Task: estimate the r2SCAN on HSE06 geometries result for the point defect Re_Mg in periclase (magnesia) (+3 charge state, total spin 1, point group close to D_4h).
Answer: net spin magnetization summed over all Mg sites 0.03 electrons, net spin magnetization summed over all O sites 0.55 electrons and net spin magnetization summed over all Re sites 1.43 electrons